Calculated properties

## Fe3LaO6 (0 1 1) surface (space group Iba2)
r²SCAN results
remark: perhaps lowered by a distortion
surface energy γ: 1.15 J/m^2

## Mg4NiMn3O8 (space group C222), (100) surface
r²SCAN results
surface energy γ: 0.93 J/m^2

## MoTaO4 (1 0 0) surface (space group I4_1md)
r2SCAN+U results
surface energy γ: 1.08 J/m^2

## Mg3IrO6 (space group R3), (01-15) surface
r²SCAN results
remark: may be polar
surface energy γ: 1.53 J/m^2